Computed values

With HSE06, we obtain for a (100)-oriented surface of RbMgSb (space group P4/nmm) (21.8 Å film) an average nearest-neighbour interatomic distance of 3.149 Å, a vertical distance between the film's topmost and bottommost nuclei of 19.88 Å and a shortest interatomic distance of 2.767 Å.
Calculations on a (100)-oriented surface of GdCuS$_{2}$ (space group P2$_{1}$/c) (12.5 Å film) with PBEsol yield an average nearest-neighbour interatomic distance of 2.358 Å, a vertical distance between the film's topmost and bottommost nuclei of 11.52 Å and a shortest interatomic distance of 2.231 Å.
With r²SCAN, we obtain for a (101)-oriented surface of CaSc$_{4}$Zn$_{5}$ (space group P4/mmm) (13.2 Å film) an average nearest-neighbour interatomic distance of 2.850 Å, a vertical distance between the film's topmost and bottommost nuclei of 12.59 Å and a shortest interatomic distance of 2.742 Å.
Calculations on a (11$\bar{2}$0) slab of SrCu (about 8 Å thick, with Au for the outermost Cu) with PBEsol yield an average nearest-neighbour interatomic distance of 2.774 Å, a vertical height h between the lowest and highest atoms of 6.520 Å and a distance from a substituted site to the nearest host atom in the film of 2.533 Å.
Calculations on the (110) surface of BaAs2Te2Se6 (space group P-1) (8.6 Å film) with HSE06 yield an average nearest-neighbour interatomic distance of 2.516 Å, a vertical distance between the film's topmost and bottommost nuclei of 7.280 Å and a shortest interatomic distance of 2.388 Å.
With r²SCAN, we obtain for the (311) surface of RhSn2 (space group Fm-3m) (11.4 Å film) an average nearest-neighbour interatomic distance of 2.675 Å, a vertical distance between the film's topmost and bottommost nuclei of 10.33 Å and a shortest interatomic distance of 2.608 Å.
With PBEsol, we obtain for a (010) slab of SrRuSi$_{2}$ (about 8 Å thick (on the ordered crystal's own axes), with Co for the outermost Ru) an average nearest-neighbour interatomic distance of 2.479 Å, a vertical height h between the lowest and highest atoms of 6.582 Å and a distance from a substituted site to the nearest host atom in the film of 2.196 Å.
With r²SCAN, we obtain for the (10-10) surface of NbNi3 (space group P63/mmc) (8.8 Å film) an average nearest-neighbour interatomic distance of 2.438 Å, a vertical distance between the film's topmost and bottommost nuclei of 7.065 Å and a shortest interatomic distance of 2.388 Å.
With r²SCAN, we obtain for the (001) surface of Ti2As (space group I4/mmm) (7.0 Å film) an average nearest-neighbour interatomic distance of 2.604 Å, a vertical distance between the film's topmost and bottommost nuclei of 4.486 Å and a shortest interatomic distance of 2.597 Å.
With r²SCAN, we obtain for the (110) surface of VPd2Ag (space group P4/mmm) (9.8 Å film) an average nearest-neighbour interatomic distance of 2.587 Å, a vertical distance between the film's topmost and bottommost nuclei of 8.194 Å and a shortest interatomic distance of 2.420 Å.
With r²SCAN, we obtain for a (110)-oriented surface of Rh$_{5}$Pd (space group P4/mmm) (5.7 Å film) an average nearest-neighbour interatomic distance of 2.630 Å, a vertical distance between the film's topmost and bottommost nuclei of 3.849 Å and a shortest interatomic distance of 2.606 Å.
Calculations on the (110) surface of Y2RuCo (space group Fm-3m) (11.8 Å film) with PBEsol yield an average nearest-neighbour interatomic distance of 2.786 Å, a vertical distance between the film's topmost and bottommost nuclei of 9.498 Å and a shortest interatomic distance of 2.669 Å.
With r²SCAN, we obtain for a (010)-oriented surface of CoCu$_{2}$Al (space group C2/m) (5.4 Å film) an average nearest-neighbour interatomic distance of 2.415 Å, a vertical distance between the film's topmost and bottommost nuclei of 4.039 Å and a shortest interatomic distance of 2.386 Å.
With r²SCAN, we obtain for a (110)-oriented surface of La$_{8}$Zn (space group I4/mmm) (7.5 Å film) an average nearest-neighbour interatomic distance of 3.301 Å, a vertical distance between the film's topmost and bottommost nuclei of 4.495 Å and a shortest interatomic distance of 3.286 Å.
Calculations on a two-dimensional (2D) nanosheet of InSbS (space group C2/m) (1 layer) with r²SCAN+D3(BJ) yield an average nearest-neighbour interatomic distance of 2.621 Å, a vertical height h between the lowest and highest atoms of 3.150 Å, a cell parameter a of 3.995 Å and a b lattice parameter of 7.865 Å.
With r²SCAN, we obtain for the (110) surface of Ba4PtAg2 (space group C2/m) (4.5 Å film) an average nearest-neighbour interatomic distance of 2.932 Å, a vertical distance between the film's topmost and bottommost nuclei of 2.555 Å and a shortest interatomic distance of 2.715 Å.